When GaAs0.1875Sb0.8125/In0.5625Ga0.4375As on InP(001) is calculated with HSE06 + SOC, the electron barrier from the first layer into the second is -0.696 eV, the hole barrier from the first layer into the second is 0.667 eV, the theoretical first layer's gap is 0.630 eV and the theoretical second layer's gap is 0.601 eV.
We ran HSE06 + SOC on a MgS0.25Se0.1875Te0.5625/ZnTe heterostructure (substrate: ZnTe(001)) and found that its electron barrier from the first layer into the second is 0.027 eV, its hole barrier from the first layer into the second is -0.861 eV, its theoretical first layer's gap is 2.823 eV and its theoretical second layer's gap is 1.989 eV.
When a BaSnxTi1−xO3 (x = 0.25)/YScxIn1−xO3 (x = 0.75) heterostructure (substrate: NdScO3(001)) is calculated with a dielectric-dependent hybrid + SOC (remark: this method failed a lab check: barrier for electrons), the electron barrier from the first layer into the second is 2.925 eV.
We ran HSE06 + SOC on a GaAs1−xPx (x = 0.9375)/Al0.625Ga0.375P0.9375Sb0.0625 heterostructure (substrate: GaAs0.0625P0.9375(001)) and found that its electron barrier from the first layer into the second is -0.403 eV, its hole barrier from the first layer into the second is 0.061 eV, its theoretical first layer's gap is 2.181 eV and its theoretical second layer's gap is 1.840 eV.
When In0.375Al0.625As0.625P0.375/In0.1875Ga0.8125As0.9375Sb0.0625 on InP(001) is calculated with HSE06 + SOC, the electron barrier from the first layer into the second is -0.662 eV, the hole barrier from the first layer into the second is -0.539 eV, the theoretical first layer's gap is 1.749 eV and the theoretical second layer's gap is 0.548 eV.
We ran HSE06 + SOC on MgS0.9375Te0.0625/ZnSe on GaAs(001) and found that its electron barrier from the first layer into the second is -0.492 eV, its hole barrier from the first layer into the second is -0.821 eV, its theoretical first layer's gap is 3.631 eV and its theoretical second layer's gap is 2.318 eV.
We ran HSE06 + SOC on an AlxGa1−xSb (x = 0.0625)/In0.125Al0.875As0.125Sb0.875 heterostructure (substrate: InP0.5625Sb0.4375(001)) and found that its electron barrier from the first layer into the second is 0.479 eV, its hole barrier from the first layer into the second is 0.430 eV, its theoretical first layer's gap is 0.526 eV and its theoretical second layer's gap is 1.435 eV.
When an Al0.875Ga0.125As0.5P0.5/In0.25Al0.4375Ga0.3125As heterostructure (substrate: GaAs(001)) is calculated with HSE06 + SOC, the electron barrier from the first layer into the second is 0.228 eV, the hole barrier from the first layer into the second is -0.524 eV, the theoretical first layer's gap is 1.914 eV and the theoretical second layer's gap is 1.618 eV.
When a β-AlxIn1−xGaO3 (x = 0.75)/β-(AlxGa1−x)2O3 (x = 0.125) heterostructure (substrate: β-Al0.75In0.25GaO3(010)) is calculated with a dielectric-dependent hybrid + SOC, the electron barrier from the first layer into the second is -0.251 eV, the theoretical first layer's gap is 5.548 eV and the theoretical second layer's gap is 5.261 eV.
We ran a dielectric-dependent hybrid + SOC on β-Al0.75Ga1.25O3/β-Al1.5In0.5O3 on β-Ga2O3(010) and found that its electron barrier from the first layer into the second is 0.042 eV, its theoretical first layer's gap is 5.781 eV and its theoretical second layer's gap is 6.079 eV.
We ran HSE06 + SOC on a ZnS1−xTex (x = 0.375)/Zn0.3125Mg0.6875S0.75Se0.25 heterostructure (substrate: ZnS0.625Te0.375(001)) and found that its electron barrier from the first layer into the second is 0.137 eV, its hole barrier from the first layer into the second is 1.461 eV, its theoretical first layer's gap is 2.031 eV and its theoretical second layer's gap is 3.629 eV.
We ran a dielectric-dependent hybrid + SOC on a β-AlxIn1−xGaO3 (x = 0.5)/β-Ga2O3 heterostructure (substrate: β-Al1.25In0.5Ga0.25O3(001)) and found that its electron barrier from the first layer into the second is 0.019 eV, its theoretical first layer's gap is 4.789 eV and its theoretical second layer's gap is 4.970 eV.
We ran HSE06 + SOC on an In0.25Al0.3125Ga0.4375As/InP heterostructure (substrate: InP(001)) and found that its electron barrier from the first layer into the second is -0.105 eV, its hole barrier from the first layer into the second is 0.380 eV, its theoretical first layer's gap is 1.110 eV and its theoretical second layer's gap is 1.384 eV.
We ran a dielectric-dependent hybrid + SOC on β-Al0.25Ga1.75O3/β-In0.25Ga1.75O3 on β-Al0.25Ga1.75O3(010) and found that its electron barrier from the first layer into the second is -0.481 eV, its theoretical first layer's gap is 5.310 eV and its theoretical second layer's gap is 4.877 eV.
When a MgS/Ge heterostructure (substrate: GaAs(110)) is calculated with HSE06 + SOC (remark: this method failed a lab check: barrier for electrons), the electron barrier from the first layer into the second is -0.507 eV.
When a Ge/ZnSe1−xTex (x = 0.125) heterostructure (substrate: GaAs(110)) is calculated with HSE06 + SOC (remark: this method failed a lab check: barrier for electrons), the electron barrier from the first layer into the second is 0.090 eV.
When an In0.1875Ga0.8125As0.375P0.625/GaAs heterostructure (substrate: GaAs(001)) is calculated with HSE06 + SOC, the electron barrier from the first layer into the second is -0.165 eV, the hole barrier from the first layer into the second is -0.220 eV, the theoretical first layer's gap is 1.689 eV and the theoretical second layer's gap is 1.304 eV.
We ran HSE06 + SOC on MgS0.5Te0.5/InAs0.9375Sb0.0625 on MgS0.5Te0.5(110) (remark: this method failed a lab check: barrier for electrons) and found that its electron barrier from the first layer into the second is -1.501 eV.
We ran HSE06 + SOC on GaAs0.5Sb0.5/In0.5Al0.5As on In0.5Ga0.5As(001) and found that its electron barrier from the first layer into the second is 0.009 eV, its hole barrier from the first layer into the second is 0.679 eV, its theoretical first layer's gap is 0.759 eV and its theoretical second layer's gap is 1.448 eV.
We ran HSE06 + SOC on an Al0.3125Ga0.6875As0.625P0.375/AlP heterostructure (substrate: GaAs(110)) and found that its electron barrier from the first layer into the second is -0.519 eV, its hole barrier from the first layer into the second is 0.622 eV, its theoretical first layer's gap is 1.946 eV and its theoretical second layer's gap is 2.049 eV.
We ran HSE06 + SOC on an InxAl1−xAs (x = 0.6875)/AlxGa1−xSb (x = 0.5) heterostructure (substrate: InAs(001)) and found that its electron barrier from the first layer into the second is 0.899 eV, its hole barrier from the first layer into the second is -0.471 eV, its theoretical first layer's gap is 0.749 eV and its theoretical second layer's gap is 1.177 eV.
When an AlAs1−xPx (x = 0.5625)/AlxGa1−xAs (x = 0.5) heterostructure (substrate: GaAs(001)) is calculated with HSE06 + SOC, the electron barrier from the first layer into the second is 0.532 eV, the hole barrier from the first layer into the second is -0.478 eV, the theoretical first layer's gap is 1.902 eV and the theoretical second layer's gap is 1.956 eV.
When In0.5Al0.3125Ga0.1875P/Al0.4375Ga0.5625As on GaAs(001) is calculated with HSE06 + SOC, the electron barrier from the first layer into the second is 0.140 eV, the hole barrier from the first layer into the second is -0.423 eV, the theoretical first layer's gap is 2.198 eV and the theoretical second layer's gap is 1.916 eV.
We ran HSE06 + SOC on a Hg0.0625Mg0.9375S0.75Se0.25/Zn0.25Mg0.75S0.8125Se0.1875 heterostructure (substrate: GaAs(110)) and found that its electron barrier from the first layer into the second is 0.172 eV, its hole barrier from the first layer into the second is 0.096 eV, its theoretical first layer's gap is 3.512 eV and its theoretical second layer's gap is 3.780 eV.